Formula	Symmetry	System	Theory	Remark	Result
orthorhombic CTi	Immm, orthorhombic	at the lattice parameters of TiB	r2SCAN	-	average nearest-neighbor distance 2.159 Å; average of the 2 shortest interatomic distances from the C site 2.159 Å
orthorhombic B2GaInP4	Amm2, orthorhombic	-	HSE06	doubtful	calculated bandgap energy 0.8 eV
rhombohedral C2O6SrZn	R-3, rhombohedral	-	MACE-MPA-0 (machine-learned potential)	-	atomic volume 12 Å3/atom
monoclinic AlBiO3	C2/m, monoclinic	-	r2SCAN	-	one-third of the trace of the high-frequency dielectric tensor 4.939; direction-averaged n(0) 2.222
triclinic AlGaIn2Te4	P1, triclinic	-	PET-OMAD-S (machine-learned potential)	-	ΔHf -0.3 eV/atom
LuBiO4	C2/c	-	r2SCAN	without LO-TO splitting	maximum zone-center phonon frequency (no LO-TO splitting) 642 1/cm
tetragonal CdHg2Se5Zn2	I-4m2, tetragonal	(001)-plane biaxial strain: +1%	r2SCAN	-	strain perpendicular to the (001) plane -1.348 %
rhombohedral CGaOY	R-3m, rhombohedral	-	PBEsol	-	total (electronic + ionic) dielectric constant 20